DFT results

Mn₃Sn₂V(PO₄)₆ [R3] was studied in r²SCAN+U, where its average Bader volume of Mn equals 9.4 Å^3, its average Bader volume of Sn equals 15.9 Å^3, its average Bader volume of V equals 6.6 Å^3, its average Bader volume of P equals 2.8 Å^3 and its average Bader volume of O equals 15.3 Å^3.
Within r2SCAN meta-GGA, ε-Bi₂O₃ is found to have an average Bader volume of Bi of 23.3 Å^3 and an average Bader volume of O of 14.8 Å^3.
Within r2SCAN meta-GGA, Co₅Al₄Si [P4/mmm] is found to have an average Bader volume of Co of 16.3 Å^3, an average Bader volume of Al of 4.8 Å^3 and an average Bader volume of Si of 10.6 Å^3.
Within r2SCAN meta-GGA, Ir8Cu [I4/mmm] is found to have an average Bader volume of Ir of 14.5 Å^3 and an average Bader volume of Cu of 9.9 Å^3.